Calculated properties

| Formula | Space group | Theory | Result |
|---|---|---|---|
| Fe₃Ir₄Al₈ | Pm-3m | DFT (r2SCAN) | electrons per atom (filled shells, Fe 3d) 7.1; band centre from the Fermi level (filled shells, Fe 3d) -1.29 eV; electrons per atom (filled shells, Ir 5d) 8.3; band centre from the Fermi level (filled shells, Ir 5d) -3.35 eV; electrons per atom (filled shells, Al 3p) 2.1; band centre from the Fermi level (filled shells, Al 3p) -4.27 eV |
| RbTl₂CdCl₅ | Immm | r²SCAN+rVV10 | mean Bader basin volume (Rb) 30.5 Å³; mean Bader basin volume (Tl) 32.4 Å³; mean Bader basin volume (Cd) 15.0 Å³; mean Bader basin volume (Cl) 31.7 Å³ |